Q: What does r2SCAN+rVV10 give for the reaction N2H4 → NHNH2* + H* (dissociative adsorption) on clean amorphous InGaZnO4 surface (simulation cell of area 1.16 nm²) (remark: one patch of a glass that a learned potential made; charges from the smooth valence density)?
A: The summed Bader charge of the atoms from the gas phase at the TS is 0.12 e and the total atomic charge from Bader analysis of the atoms that came from the gas, products adsorbed is 0.16 e.

Q: What does r2SCAN+rVV10 give for the etch step (*O)2SiCl2 + HCl(g) → (*O)SiCl3 + *OH (HCl breaking the Si-O back bond; once the site has reacted with 1 HCl) on SiO2(101) surface in the α-cristobalite phase with a silanol number of 4.9 OH/nm² (single silanols) (in-plane cell area of 1.63 nm²) (remark: charges from the smooth valence density)?
A: The sum of the Bader charges of the atoms from the gas phase at the TS is -0.02 e and the q_Bader summed over the atoms from the gas (adsorbed product state) is -0.04 e.

Task: estimate the r2SCAN+rVV10 result for the reaction SiH2Cl2 → SiH2Cl* + Cl* (dissociative adsorption) on bare (-111) surface of monoclinic ZrO2 (simulation cell of area 1.33 nm²) (remark: charges from the smooth valence density).
Answer: total atomic charge from Bader analysis of the atoms that came from the gas, products adsorbed 0.11 e

Task: estimate the r2SCAN+rVV10 result for the etch step HCl(g) → Cl (on 2 La) + H (on 1 OH) (HCl splitting its H-Cl bond, starting over La and O) on hydroxylated hexagonal La2O3(0001), with 10.0 OH per nm² (in-plane cell area of 1.20 nm²) (remark: the surface has many forms, and lower ones may exist; the surface is metastable, as it has a lower form; charges from the smooth valence density).
Answer: q_Bader summed over the atoms from the gas (adsorbed product state) -0.15 e

Task: estimate the r2SCAN+rVV10 result for the etch step Cl2(g) → Cl (on 1 As) + Cl (on 1 In) (Cl2 breaking its Cl-Cl bond) on clean InAs(110) surface (in-plane cell area of 1.57 nm²) (remark: charges from the smooth valence density).
Answer: q_Bader summed over the atoms from the gas (adsorbed product state) -1.10 e

Task: estimate the r2SCAN+rVV10 result for the etch step *GaF + HF(g) → *GaF-F + H (on 1 O), where F is shared with Ga (HF splitting its H-F bond; once the site has reacted with 1 HF) on unpassivated β-Ga2O3 (010) surface (in-plane cell area of 1.37 nm²) (remark: a surface atom is also pulled from its site; the surface is metastable, as it has a lower form; charges from the smooth valence density).
Answer: q_Bader summed over the atoms from the gas (adsorbed product state) -0.06 e

Q: What does r2SCAN+rVV10 give for the reaction BCl3 → BCl2* + Cl* (dissociative adsorption) on bare β-Si3N4(0001) (simulation cell of area 1.50 nm²) (remark: charges from the smooth valence density)?
A: The total atomic charge from Bader analysis of the atoms that came from the gas, products adsorbed is 0.02 e.

Task: estimate the r2SCAN+rVV10 result for the reaction Sn(NMe2)4 → Sn(NMe2)3* + NMe2* (dissociative adsorption) on clean anatase (101) face of TiO2 (simulation cell of area 1.16 nm²) (remark: crowded by its periodic images; charges from the smooth valence density).
Answer: summed Bader charge of the atoms from the gas phase at the TS 0.30 e